First-principles data

amorphous SiO2 with a surface OH density of 4.1 nm⁻², C atom (in C8H20HfO4; bonded to 2 H, O and C; C-O 1.41 Å, C-C 1.52 Å; one of 3 alike) of reacted Hf(OEt)4 (split into C6H15HfO3 (on O) and C2H5O (on Si)), coverage 0.34 × 10¹⁴ cm⁻² | HSE06 ΔSCF on r2SCAN+rVV10 geometries (remark: not checked against measurements; one small patch, and a learned potential made the glass; the surface is metastable, as it has a lower form; other products may be lower) | core-level C 1s binding-energy shift (relative to C bonded to 2 H, O and C in gaseous Hf(OEt)4) -0.45 eV